According to vdW-DF-cx, Sr2TeCl2 (R-3m, rhombohedral) has an elastic modulus C13 of 18.50 GPa, an elastic modulus C33 of 31.57 GPa, an elastic modulus C44 of 14.49 GPa and a ν (Hill average) of 0.293.
At the DFT-PBEsol level, RuMoGe (P-6m2, hexagonal) shows an elastic modulus C13 of 94.92 GPa, an elastic modulus C33 of 488.1 GPa, an elastic modulus C44 of 76.17 GPa, a ν (Hill average) of 0.324, a longitudinal sound velocity vl (polycrystalline) of 6.114 km/s and a vt (polycrystal) of 3.117 km/s.
At the DFT-r2SCAN level, TaAg3 (P-6m2) shows an elastic modulus C13 of 75.00 GPa, an elastic modulus C33 of 199.2 GPa, an elastic modulus C44 of 29.16 GPa, a ν (Hill average) of 0.364, a longitudinal sound velocity vl (polycrystalline) of 3.861 km/s and a vt (polycrystal) of 1.783 km/s.
At the DFT (LDA) level, Co2FePd (P4/nmm) shows an elastic modulus C13 of 215.9 GPa, an elastic modulus C33 of 285.3 GPa, an elastic modulus C44 of 136.3 GPa, a highest spin moment of any atom of 2.584 Bohr magnetons, a mL (most magnetic element) of 0.058 Bohr magnetons and a ν (Hill average) of 0.337.
According to DFT-r2SCAN, Bi2LaLi2K (P-3m1, trigonal) has an elastic modulus C13 of 12.08 GPa, an elastic modulus C33 of 28.67 GPa, an elastic modulus C44 of 17.54 GPa, a ν (Hill average) of 0.165, a longitudinal sound velocity vl (polycrystalline) of 3.045 km/s and a vt (polycrystal) of 1.929 km/s.
At the DFT (LDA) level, AgAuSc (I4mm, tetragonal) shows an elastic modulus C13 of 101.8 GPa, an elastic modulus C33 of 240.4 GPa, an elastic modulus C44 of 69.82 GPa and a ν (Hill average) of 0.327.
According to DFT-PBEsol, AlCu2Nb (P4/mmm, tetragonal) has an elastic modulus C13 of 139.4 GPa, an elastic modulus C33 of 198.9 GPa, an elastic modulus C44 of 124.3 GPa and a ν (Hill average) of 0.328.
At the rVV10 level, Pb2GeCl6 (R-3m, rhombohedral) shows an elastic modulus C13 of 15.72 GPa, an elastic modulus C33 of 20.90 GPa, an elastic modulus C44 of 9.45 GPa and a ν (Hill average) of 0.315.